First-principles data

Formula & Symmetry & System & Theory & Remark & Activation energy for Al-vacancy-mediated diffusion at equilibrium under Nb-rich conditions, referenced to the most stable site [eV] & Equilibrium activation energy for diffusion by the Al vacancy mechanism, relative to its most stable site (Al-rich limit) [eV] \\
\hline
NbAl3 & I4/mmm & dissolved Co, rich limits set by the pure elements or spontaneous vacancies, ignoring other compounds & optB86b-vdW on r²SCAN geometries & the same calculation in r2SCAN missed its lab check & 2.97 & 4.81 \\